Computed values

bare bixbyite In2O3(111), Cl atom (in Cl2HSi; bonded to Si; Cl-Si 2.02 Å) of reacted SiHCl3 (split into Cl2HSi (on O) and Cl (on In)), coverage 0.56 per nm²
functional: r2SCAN ΔSCF on r2SCAN+rVV10 geometries
remark: its lab check passed, but had no case like this; other products may be lower
EB(Cl 2p3/2) (adsorbate-free surface E_vac = 0, calibrated to one experimental line): 205.67 eV